Crystal  Symmetry  Theory  Remark  Result
gamma-P3N5  Imm2  r²SCAN  -  P root mean square displacement (1D RMSD) at 298 K 0.051 Å; N root mean square displacement (1D RMSD) at 298 K 0.063 Å
TaClF8  Pcca  r2SCAN+rVV10  -  shortest Cl–F bond length 1.60 Å; shortest Ta–F bond length 1.86 Å
Cu2ZrS3  C2/m  HSE06 + SOC  -  equilibrium electron-hole pair density of the undoped crystal at 900 K 4.3e+16 cm⁻³
AgCdInSe₃  Cm  r2SCAN + SOC  The undoped crystal's own electrons and holes change the coefficient by 10 μV/K or more up to 10¹⁸ per cm³ at 300 K, up to 10¹⁹ at 600 K and up to 10²⁰ at 900 K, and the second set's often at heavier doping and lower temperature too. Those values, of which some even have their sign reversed, hang on the gap, and on giving electrons and holes the same relaxation time. r2SCAN usually makes a gap too narrow. HSE06 gives these bands a gap of 0.71 eV  electrical conductivity per relaxation time σ/τ of the undoped material in its most conductive direction at room temperature 0.059 ×10¹⁸ per Ω m s; electrical conductivity per relaxation time σ/τ of the undoped material in its most conductive direction at 600 K 0.82 ×10¹⁸ per Ω m s; electrical conductivity per relaxation time σ/τ of the undoped material in its most conductive direction at 900 K 2.2 ×10¹⁸ per Ω m s; undoped electrical conductivity over relaxation time along the second principal axis at room temperature 0.033 ×10¹⁸ per Ω m s; undoped electrical conductivity over relaxation time along the second principal axis at 600 K 0.50 ×10¹⁸ per Ω m s; undoped electrical conductivity over relaxation time along the second principal axis at 900 K 1.4 ×10¹⁸ per Ω m s
Cu2SiSeS2  Imm2  r²SCAN  -  mean on-site interatomic force constant (IFC) for Cu 68 N/m; mean on-site interatomic force constant (IFC) for Si 242 N/m; mean on-site interatomic force constant (IFC) for Se 139 N/m; mean on-site interatomic force constant (IFC) for S 184 N/m
La₃STe₂  P-3m1  PBEsol + SOC  -  critical temperature Tc (Coulomb pseudopotential μ* = 0.10) 0.31 K; critical temperature Tc (Coulomb pseudopotential μ* = 0.16) 0.00 K
BaCrO₆Te  C2  r2SCAN and HSE06  -  elastic constant C44 32.7 GPa; elastic constant C55 36.6 GPa; elastic constant C66 38.5 GPa; elastic constant C15 17.8 GPa; elastic constant C25 -17.4 GPa; elastic constant C35 1.9 GPa
Al₂GeTe  I-42d  r2SCAN + SOC  -  S_undoped(600 K) -168 μV K⁻¹; S_undoped(900 K) -111 μV K⁻¹